Computed values

crystal & symmetry & system & method & remark & result \\
\hline
TaIrCo$_{2}$ & P4/mmm & silver replacing iridium, 1 in every 8 substituted & PBE & - & density of states within about 0.4 eV of the Fermi level 0.865 states/eV per atom \\
Cs$_{2}$Zn$_{2}$B$_{2}$As$_{3}$PO$_{16}$ & P1 & - & MACE-MPA-0 (machine-learned potential) & - & formation energy -2.0 eV per atom \\
fcc iridium & - & neutral iridium interstitial, 27-atom cell, chemical potentials of the pure elements & PBEsol & doubtful & formation energy 11.8 eV \\
HfZr & R-3m & (10-10) surface, 6.4 Å film & PBEsol & doubtful: it includes the strain energy of another functional's geometry & surface energy 1.8 J/m² \\
In$_{2}$Ga$_{2}$AlAs$_{5}$ & R3m & neutral aluminum on the arsenic site (next to 1 Al and 3 In), 40-atom cell, chemical potentials of the pure elements & r2SCAN+D3(BJ)-ATM & doubtful: it includes the strain energy of another functional's geometry & formation energy 2.6 eV \\
In$_{4}$BiP$_{3}$ & I4mm & - & PET-MAD-S 1.6 (machine-learned potential) & - & formation energy 0.1 eV per atom \\
BP & P-6m2 & sheet, 2 layers & LDA & doubtful & electron affinity 4.7 eV \\
ScYO3 & C2/m & (100) surface, 5.8 Å film & LDA & - & calculated smallest direct gap 3.855 eV \\
rock-salt titanium(III) nitride & - & (110) surface, film thickness 7.5 Å & WC & - & density of states within about 0.2 eV of the Fermi level 0.480 states/eV per atom \\
BN (boron nitride) & P-6m2 & sulfur replacing nitrogen (site 2 of 2), 1 in every 18 substituted & r2SCAN+rVV10 & - & lattice constant a 2.508 Å; lattice constant c 7.311 Å; mean distance from the doped site to its 3 nearest neighbours 1.877 Å; change in volume per atom 13.79 % \\
YFeNi$_{2}$Pt$_{2}$ & Amm2 & - & SevenNet-0 (machine-learned potential) & - & shear modulus (Hill average) 46.67 GPa; Young's modulus (Hill average) 127.5 GPa; highest zone-centre vibration of the computed cell 293.4 cm⁻¹; Poisson's ratio (Hill average) 0.366; longitudinal speed of sound in a polycrystal 4.404 km/s; transverse speed of sound in a polycrystal 2.027 km/s \\
RhCuAl2 & P4/mmm & (110) surface, 6.3 Å film & PBEsol & - & mean distance to the nearest neighbour 2.542 Å; distance between the film's outermost nuclei 4.360 Å; shortest distance between two atoms 2.494 Å \\